Task: estimate the rVV10 result for Mg2Be3S2Se3 (R3m) (remark: doubtful: it includes the strain energy of another functional's geometry).
Answer: enthalpy of formation -1.02 eV/atom

Q: What does optB86b-vdW give for ZrVSb (I4/mmm)?
A: The enthalpy of formation is -0.45 eV/atom.

Task: estimate the r2SCAN result for Ga2AlN2P (P3m1).
Answer: enthalpy of formation -0.61 eV/atom

Q: What does HSE06 give for Sn5Ge4C3 (P3m1) (remark: doubtful: it includes the strain energy of another functional's geometry)?
A: The enthalpy of formation is 0.60 eV/atom.

Task: estimate the LDA result for AgAl3As2Se2 (P-4m2).
Answer: enthalpy of formation -0.50 eV/atom

Task: estimate the PET-OMAD-S (machine-learned potential) result for Li2CaPbBr6 (R3).
Answer: enthalpy of formation -1.61 eV/atom

Q: What does r²SCAN-L give for Ti4TaPd3 (P4/mmm)?
A: The enthalpy of formation is -0.36 eV/atom.

Q: What does PET-MAD-S 1.6+D3(BJ) (machine-learned potential) give for Ga2SSe2 (Imm2)?
A: The enthalpy of formation is -0.77 eV/atom.